Computed values

orthorhombic InVO₄, Sc_V, 1 in every 6 substituted | r2SCAN meta-GGA | substitution energy 3.33 eV
Al2 In1 P2 Sb1 in Imm2, (010) face, 12.4 Å thin film | HSE06 hybrid DFT | electron affinity 4.11 eV
Ga1 Ni1 Rh2 Sc4 in R3̄m, (101̄0) face, 6.5 Å thin film | r2SCAN meta-GGA | density of states N(E) averaged over approximately E_F ± 0.2 eV 0.700 states/eV per atom
Mg1 Se2 Te4 Zn5 in P3m1, neutral Vac_Se (site 2 of 2), 36-atom simulation cell | HSE06 hybrid DFT | computed largest spacing between adjacent energy levels near the Fermi level 1.986 eV | computed HOMO-LUMO energy gap ΔE_HL 1.986 eV